Task: estimate the r²SCAN result for MgPdF₆ (R3̄) (temperature: 300).
Answer: c-axis lattice thermal conductivity at room temperature from the Boltzmann transport equation with r2SCAN 13.00 W m⁻¹ K⁻¹

Task: estimate the r²SCAN result for Y₅Ga₂Pb₁₃ (P4/mmm).
Answer: cell volume per atom 27.5 Å3/atom

Q: What does r²SCAN+rVV10 give for Tl₄BaS₇ (Pmn2₁)?
A: The bulk elastic modulus is 28 GPa.

Task: estimate the r²SCAN result for Mg₄Zr₁₃O₃₀ (P1).
Answer: calculated E_gap 4.32 eV

Task: estimate the PBE0 result for SrGa₂O₄ (strontium gallate) (Pmmn).
Answer: calculated E_gap 5.52 eV
Experiment gives SrGa2O4 (phase not stated) an optical gap of 4.7 eV (optical absorption).

Task: estimate the linear response in r²SCAN result for NaTl-type lithium aluminide (spin-orbit: if heavy).
Answer: total EPC strength 0.23

Task: estimate the r²SCAN result for Cu₅NiGa₂S₈ (Imm2).
Answer: modulus of rigidity 25 GPa and E-modulus 66 GPa

Q: What does PBEsol give for ScHfB4 (C2/m)?
A: The square-wire resistivity ρ (w = 8 nm, T = 300 K) is 20.6 μΩ·cm.

Q: What does PBEsol give for HfZrOsPdSb2 (R3m)?
A: The bulk elastic modulus is 148 GPa.

Task: estimate the HSE06 result for AgTaO3 (R-3).
Answer: enthalpy of formation -2.09 eV atom⁻¹

Task: estimate the r²SCAN+rVV10 result for AlTe (aluminium monotelluride) (R3̄m).
Answer: calculated density 4.08 g cm⁻³, signed distance to the hull of all other phases (positive above) 5 meV atom⁻¹ and atomization energy per atom 3.55 eV atom⁻¹

Q: What does r²SCAN give for TaNbO3F3 (R3m)?
A: The bulk elastic modulus is 142 GPa.

Task: estimate the PBEsol result for NbMo₂C₂ (Cmcm).
Answer: calculated density 8.93 g cm⁻³, signed distance to the hull of all other phases (positive above) 156 meV atom⁻¹ and D(E_F) 0.50 per eV per atom

Q: What does HSE06 give for MgZnS2 (P3m1)?
A: The calculated E_gap is 3.67 eV.

Q: What does r²SCAN give for WBeSiC₂ (P3m1)?
A: The magnetic moment is 0.00 μB/atom.

Q: What does AMSET without the carriers' screening of phonons (r²SCAN's bands fitted to HSE06's, with spin-orbit coupling) give for ThCoBi (F4̄3m) (temperature: 900, bands: hse06, carriers: holes, doping: 19)?
A: The AMSET hole drift mobility at T = 900 K is 18 cm2/V·s, the hole mobility μ_h at 900 K along the second-highest-mobility axis (AMSET) is 18 cm2/V·s, the fraction of hole scattering due to polar phonons in the pure crystal at 900 K is 96 %, the hole POP scattering rate at 900 K (undoped crystal) is 94.6 per ps, the hole drift mobility μ computed using AMSET at a carrier density of 10¹⁹ cm⁻³ and 900 K is 17 cm2/V·s and the σ (p = 10¹⁹ cm⁻³, 900 K, AMSET) is 28 S/cm.